{"compound": "Al2Tl2SSe3", "space_group": "P3m1", "system": "-3% equibiaxial strain in (0001)", "method": "PBEsol", "E_strained − E_unstrained [meV atom⁻¹]": 15.57, "average in-plane stress (tensile positive) [GPa]": -3.947}
{"compound": "In4Al2P3Sb3", "space_group": "P3m1", "system": "uniaxial [11-20] strain of +1.6%", "method": "mBEEF", "E_strained − E_unstrained [meV atom⁻¹]": 1.220, "uniaxial tensile stress (negative in compression) [GPa]": 1.118}
{"compound": "calcium metaniobate", "space_group": "C2/m", "system": "+0.5% equibiaxial strain in (001)", "method": "r2SCAN", "E_strained − E_unstrained [meV atom⁻¹]": 0.475, "average in-plane stress (tensile positive) [GPa]": 1.100}
{"compound": "NaGeSb", "space_group": "P63mc", "system": "+1% equibiaxial strain in (0001)", "method": "PBEsol", "E_strained − E_unstrained [meV atom⁻¹]": 1.153, "average in-plane stress (tensile positive) [GPa]": 0.656}
{"compound": "Si5C3", "space_group": "I-42m", "system": "uniaxial [001] strain of +3%, laterally clamped", "method": "PBEsol", "E_strained − E_unstrained [meV atom⁻¹]": 9.383, "uniaxial tensile stress (negative in compression) [GPa]": 8.254}
{"compound": "4H-Ag", "space_group": "P63/mmc", "system": "+1% biaxial strain in the (0001) plane", "method": "EAM (force field)", "E_strained − E_unstrained [meV atom⁻¹]": 1.995, "average in-plane stress (tensile positive) [GPa]": 1.815}
{"compound": "Cd4SnSe5", "space_group": "I4/mmm", "system": "uniaxial [110] strain of -2%", "method": "PET-MAD-S 1.6 (machine-learned potential)", "E_strained − E_unstrained [meV atom⁻¹]": 2.948, "uniaxial tensile stress (negative in compression) [GPa]": -2.014}
{"compound": "InGaS2", "space_group": "P21/m", "system": "+0.8% equibiaxial strain in (010)", "method": "r2SCAN", "E_strained − E_unstrained [meV atom⁻¹]": 0.420, "average in-plane stress (tensile positive) [GPa]": 0.293}
{"compound": "copper(I) dicyanamide", "space_group": "Cmcm", "system": "+1% equibiaxial strain in (010)", "method": "LDA", "remark": "doubtful: it relaxed to a cell whose proportions differ from the given one's by over 8%", "E_strained − E_unstrained [meV atom⁻¹]": 0.395, "average in-plane stress (tensile positive) [GPa]": 0.587}
{"compound": "AgZnVO4", "space_group": "I-4", "system": "+1.6% equibiaxial strain in (100)", "method": "PBEsol", "E_strained − E_unstrained [meV atom⁻¹]": 1.676, "average in-plane stress (tensile positive) [GPa]": 1.129}
{"compound": "Cd2Mg3S2Te3", "space_group": "R3m", "system": "-1% biaxial strain in the (0001) plane", "method": "PBEsol", "E_strained − E_unstrained [meV atom⁻¹]": 1.377, "average in-plane stress (tensile positive) [GPa]": -0.754}
{"compound": "rock-salt strontium monoxide", "space_group": "Fm-3m", "system": "-2.4% equibiaxial strain in (110)", "method": "PBEsol", "E_strained − E_unstrained [meV atom⁻¹]": 12.54, "average in-plane stress (tensile positive) [GPa]": -4.931}
{"compound": "CdHgZn2Se4", "space_group": "P-42m", "system": "+1.5% shear deformation between [110] and [001]", "method": "MS-B86bl", "E_strained − E_unstrained [meV atom⁻¹]": -0.012, "shearing stress (τ) [GPa]": 0.356}
{"compound": "Ba2SrPbPt2O6", "space_group": "Cm", "system": "-0.8% equibiaxial strain in (010)", "method": "SevenNet-l3i5 (machine-learned potential)", "E_strained − E_unstrained [meV atom⁻¹]": 1.249, "average in-plane stress (tensile positive) [GPa]": -1.438}
{"compound": "Ru2CuPtO8", "space_group": "Immm", "system": "-1% equibiaxial strain in (100)", "method": "PET-OMat-S (machine-learned potential)", "E_strained − E_unstrained [meV atom⁻¹]": 2.149, "average in-plane stress (tensile positive) [GPa]": -3.265}
{"compound": "ScAuGe", "space_group": "F-43m", "system": "uniaxial [111] strain of -0.8%", "method": "PBEsol", "E_strained − E_unstrained [meV atom⁻¹]": 0.648, "uniaxial tensile stress (negative in compression) [GPa]": -1.253}
{"compound": "cubic diamond (carbon)", "system": "-2.4% equibiaxial strain in (110)", "method": "SCC-DFTB (tight binding)", "E_strained − E_unstrained [meV atom⁻¹]": 31.29, "average in-plane stress (tensile positive) [GPa]": -39.07}
{"compound": "InGa5P3Sb3", "space_group": "P3m1", "system": "ε_biax = -3% in the (11-20) plane, all other strains zero", "method": "PET-MAD-S 1.6 (machine-learned potential)", "E_strained − E_unstrained [meV atom⁻¹]": 22.20, "average in-plane stress (tensile positive) [GPa]": -4.986}
{"compound": "InAuNiSn", "space_group": "P3m1", "system": "+0.75% biaxial strain in the (11-20) plane", "method": "optB88-vdW", "remark": "doubtful", "E_strained − E_unstrained [meV atom⁻¹]": 0.767}
{"compound": "Hg2ZnSeTe2", "space_group": "Imm2", "system": "uniaxial [100] strain of -3.6%, laterally clamped", "method": "CAM-B3LYP", "E_strained − E_unstrained [meV atom⁻¹]": 10.80, "uniaxial tensile stress (negative in compression) [GPa]": -3.156}
{"compound": "barium zinc oxide", "space_group": "P3121", "system": "uniaxial [0001] strain of -3.6%, laterally clamped", "method": "PBEsol", "E_strained − E_unstrained [meV atom⁻¹]": 9.184, "uniaxial tensile stress (negative in compression) [GPa]": -5.101}
{"compound": "Ba2SrO3", "space_group": "Immm", "system": "uniaxial [010] strain of +1.5%", "method": "rigid-ion Morse (force field)", "E_strained − E_unstrained [meV atom⁻¹]": 1.781, "uniaxial tensile stress (negative in compression) [GPa]": 1.888}
{"compound": "Ba2N2H", "space_group": "C2/c", "system": "+1% biaxial strain in the (001) plane", "method": "SevenNet-0 (machine-learned potential)", "E_strained − E_unstrained [meV atom⁻¹]": 0.580, "average in-plane stress (tensile positive) [GPa]": 0.390}
{"compound": "GaNbO4", "space_group": "F-43m", "system": "-0.75% uniaxial strain along [110]", "method": "LAK", "E_strained − E_unstrained [meV atom⁻¹]": 0.373, "uniaxial tensile stress (negative in compression) [GPa]": -0.463}
{"compound": "CaC2N2Se2", "space_group": "C2/c", "system": "uniaxial [010] strain of +2.4%", "method": "r²SCAN+D3(BJ)", "E_strained − E_unstrained [meV atom⁻¹]": 1.266, "uniaxial tensile stress (negative in compression) [GPa]": 0.918}
{"compound": "V2MoO8", "space_group": "Cmm2", "system": "-1% equibiaxial strain in (001)", "method": "CHGNet 0.3.0 (machine-learned potential)", "E_strained − E_unstrained [meV atom⁻¹]": 2.150, "average in-plane stress (tensile positive) [GPa]": -2.438}
{"compound": "WZ indium monoarsenide", "system": "-4.5% equibiaxial strain in (0001)", "method": "BEEF-vdW", "E_strained − E_unstrained [meV atom⁻¹]": 42.19, "average in-plane stress (tensile positive) [GPa]": -5.293}
{"compound": "NbNi2", "space_group": "Cmcm", "system": "+0.8% equibiaxial strain in (001)", "method": "HSE06", "remark": "doubtful", "E_strained − E_unstrained [meV atom⁻¹]": 2.240, "average in-plane stress (tensile positive) [GPa]": 3.249}
{"compound": "zinc-blende BeS", "space_group": "F-43m", "system": "+2% uniaxial strain along [001], other dimensions held", "method": "PET-OMat-S (machine-learned potential)", "E_strained − E_unstrained [meV atom⁻¹]": 2.847, "uniaxial tensile stress (negative in compression) [GPa]": 3.089}
{"compound": "NaMg2AlS4", "space_group": "I-42m", "system": "-1.2% equibiaxial strain in (100)", "method": "PET-OMat-S (machine-learned potential)", "E_strained − E_unstrained [meV atom⁻¹]": 1.234, "average in-plane stress (tensile positive) [GPa]": -0.715}
{"compound": "CsPSSe2", "space_group": "Immm", "system": "+0.8% uniaxial strain along [100]", "method": "r²SCAN+SOC", "E_strained − E_unstrained [meV atom⁻¹]": 0.168, "uniaxial tensile stress (negative in compression) [GPa]": 0.194}
{"compound": "ZrSiC2", "space_group": "P63mc", "system": "-2.25% equibiaxial strain in (0001)", "method": "PET-OMat-S (machine-learned potential)", "E_strained − E_unstrained [meV atom⁻¹]": 12.93, "average in-plane stress (tensile positive) [GPa]": -7.167}